formula & system & functional & remark & ionization rate constant K$_{iz}$ for Maxwellian electrons at T$_e$ = 2 eV [m³/s] & ionization rate constant K$_{iz}$ for Maxwellian electrons at T$_e$ = 3 eV [m³/s] & ionization rate constant K$_{iz}$ for Maxwellian electrons at T$_e$ = 5 eV [m³/s] & ionization rate constant K$_{iz}$ for Maxwellian electrons at T$_e$ = 10 eV [m³/s] \\
\hline
gaseous GaMe2(NEt2) & name: (diethylamido)dimethylgallium & binary-encounter-Bethe (BEB) theory on Hartree-Fock orbitals with an ωB97M-V threshold & not checked against measurements & 6.7e-16 & 4.6e-15 & 2.8e-14 & 1.5e-13 \\